First-principles data

BiSn₂Ca in No. 123 was studied in r2SCAN+rVV10, where its average Ca Bader charge equals 1.35 e, its average Sn Bader charge equals -0.35 e and its average Bi Bader charge equals -0.64 e.
Within r2SCAN+U, FeLiHP₂O₇ in No. 2 is found to have an average Li Bader charge of 0.93 e, an average Fe Bader charge of 1.55 e, an average H Bader charge of 0.67 e, an average P Bader charge of 3.88 e and an average O Bader charge of -1.56 e.
Tl3Cd2Cl7 in Pbam was studied in r2SCAN+rVV10, where its average Tl Bader charge equals 0.75 e, its average Cd Bader charge equals 1.19 e and its average Cl Bader charge equals -0.66 e.
C₁₆H₁₃NO₄S in No. 2 was studied in r2SCAN+rVV10, where its average C Bader charge equals 0.13 e, its average H Bader charge equals 0.11 e, its average O Bader charge equals -1.29 e, its average N Bader charge equals -1.44 e and its average S Bader charge equals 3.14 e.
In₅AgSr₂ in No. 63 was studied in r²SCAN, where its average Sr Bader charge equals 1.37 e, its average Ag Bader charge equals -0.84 e and its average In Bader charge equals -0.38 e.
Within r²SCAN, Zn₃La₂Ge₆ in No. 63 is found to have an average La Bader charge of 1.48 e, an average Zn Bader charge of 0.12 e and an average Ge Bader charge of -0.55 e.
Within r2SCAN+U, NaLiFe2Si4O12 in C2 is found to have an average Na Bader charge of 0.89 e, an average Li Bader charge of 0.92 e, an average Fe Bader charge of 2.00 e, an average Si Bader charge of 3.33 e and an average O Bader charge of -1.60 e.
Within r²SCAN, BaGeRuO₅ in No. 15 is found to have an average Ba Bader charge of 1.63 e, an average Ge Bader charge of 2.43 e, an average Ru Bader charge of 1.90 e and an average O Bader charge of -1.19 e.
TcBr₃ in No. 59 was studied in r2SCAN+rVV10, where its average Tc Bader charge equals 1.10 e and its average Br Bader charge equals -0.37 e.
Sr2AgN in Cmcm was studied in r²SCAN, where its average Sr Bader charge equals 1.36 e, its average Ag Bader charge equals -0.77 e and its average N Bader charge equals -1.95 e.
Nb12Ge3As in Pmmm was studied in r²SCAN, where its average Nb Bader charge equals 0.40 e, its average Ge Bader charge equals -1.16 e and its average As Bader charge equals -1.30 e.
Within r²SCAN, RhPtCaO₆ in No. 163 is found to have an average Ca Bader charge of 1.67 e, an average Pt Bader charge of 1.82 e, an average Rh Bader charge of 1.85 e and an average O Bader charge of -0.89 e.
Within r²SCAN, Nb₅Hf in No. 65 is found to have an average Hf Bader charge of 0.72 e and an average Nb Bader charge of -0.14 e.
Ca4GaP in P4/mmm was studied in r²SCAN, where its average Ca Bader charge equals 1.31 e, its average Ga Bader charge equals -2.95 e and its average P Bader charge equals -2.31 e.
Within r²SCAN, In₂Hf₆S in No. 225 is found to have an average Hf Bader charge of 0.66 e, an average In Bader charge of -1.00 e and an average S Bader charge of -1.98 e.
Within r²SCAN, Y4RuIr2 in R-3m is found to have an average Y Bader charge of 1.56 e, an average Ru Bader charge of -1.38 e and an average Ir Bader charge of -2.42 e.
Within r²SCAN, Au₃Sb in No. 62 is found to have an average Au Bader charge of -0.21 e and an average Sb Bader charge of 0.64 e.
Within r²SCAN, Ti₅Sb₃ in No. 62 is found to have an average Ti Bader charge of 0.99 e and an average Sb Bader charge of -1.64 e.
CoCrTi in No. 38 was studied in r²SCAN, where its average Ti Bader charge equals 1.30 e, its average Cr Bader charge equals -0.30 e and its average Co Bader charge equals -1.00 e.
Within r2SCAN+rVV10, NaAg2I3 in Cc is found to have an average Na Bader charge of 0.85 e, an average Ag Bader charge of 0.34 e and an average I Bader charge of -0.51 e.
ZnMoNbTi in No. 99 was studied in r²SCAN, where its average Ti Bader charge equals 1.16 e, its average Nb Bader charge equals 0.56 e, its average Mo Bader charge equals -0.88 e and its average Zn Bader charge equals -0.84 e.
Within r²SCAN, PdAgO₃ in No. 65 is found to have an average Ag Bader charge of 1.01 e, an average Pd Bader charge of 1.49 e and an average O Bader charge of -0.83 e.
Sr₂CN₂Cl₂ in No. 12 was studied in r²SCAN, where its average Sr Bader charge equals 1.64 e, its average C Bader charge equals 1.72 e, its average N Bader charge equals -1.66 e and its average Cl Bader charge equals -0.83 e.
Within r²SCAN, Ni₄Fe₂Y₃ in No. 12 is found to have an average Y Bader charge of 1.58 e, an average Fe Bader charge of -0.25 e and an average Ni Bader charge of -1.06 e.